We ran r²SCAN+rVV10 on a Hf adatom on Al(100) (remark: this method missed its lab check on barriers) and found that its hopping diffusion barrier E_hop along the lowest-barrier direction is 0.805 eV and its Ea (exchange mechanism, adatom with surface atom) is 0.244 eV.

We ran RPBE on a Zn adatom on Os(0001) (remark: the same calculation in r2SCAN+rVV10 missed its lab check on barriers) and found that its hopping diffusion barrier E_hop along the lowest-barrier direction is 0.101 eV.

When Ti adatom on monolayer WSe2, biaxial tensile strain ε = 1.5%, single-adatom limit is calculated with rev-vdW-DF2 (remark: the same calculation in r2SCAN+rVV10 missed its lab check on barriers; a closer site of lower spin may have been missed), the hopping diffusion barrier E_hop along the lowest-barrier direction is 0.457 eV.

When a single Ni adatom on Ru(0001) with both in-plane lattice constants reduced by 3% is calculated with r²SCAN+rVV10 (remark: not checked against measurements), the hopping diffusion barrier E_hop along the lowest-barrier direction is 0.213 eV.

When one Pt adatom on Si(111):Cl (one Cl on each surface Si) is calculated with r²SCAN+rVV10 (remark: this method missed its lab check on barriers; the adatom is metastable, as it's lower once it enters or rearranges the surface; it may sink or react before it hops; it lies within the top layers, so is no ordinary adatom; the saddle lies beneath the surface), the hopping diffusion barrier E_hop along the lowest-barrier direction is 0.437 eV.

When Os/θ-TaN(0001) (single adatom, clean Ta-terminated surface) is calculated with r²SCAN+rVV10 (remark: this method missed its lab check on barriers; the program warned about an electronic state; the slab's magnetism may be an artefact), the hopping diffusion barrier E_hop along the lowest-barrier direction is 0.469 eV.

We ran r²SCAN+rVV10 on a single Ti adatom on uncoated MgO(100) (remark: this method missed its lab check on barriers) and found that its hopping diffusion barrier E_hop along the lowest-barrier direction is 0.625 eV.

When a single Mn adatom on 1L h-BN is calculated with rev-vdW-DF2 (remark: the same calculation in r2SCAN+rVV10 missed its lab check on barriers; a closer site of lower spin may have been missed), the hopping diffusion barrier E_hop along the lowest-barrier direction is 0.001 eV.

When a Na adatom on Zn(0001) is calculated with DFT-PBEsol (remark: the same calculation in r2SCAN+rVV10 missed its lab check on barriers; a barrier under about 0.01 eV isn't resolved), the hopping diffusion barrier E_hop along the lowest-barrier direction is 0.002 eV.

When a single W adatom on Ta(110) under 3% of biaxial compression is calculated with r²SCAN+rVV10 (remark: not checked against measurements), the hopping diffusion barrier E_hop along the lowest-barrier direction is 0.728 eV.

When a Bi adatom on Cu(100) is calculated with DFT-PBEsol (remark: the same calculation in r2SCAN+rVV10 missed its lab check on barriers), the hopping diffusion barrier E_hop along the lowest-barrier direction is 0.555 eV and the Ea (exchange mechanism, adatom with surface atom) is 1.023 eV.

We ran RPBE on a single Ti adatom on Ir(111) with both in-plane lattice constants reduced by 3% (remark: not checked against measurements) and found that its hopping diffusion barrier E_hop along the lowest-barrier direction is 0.326 eV.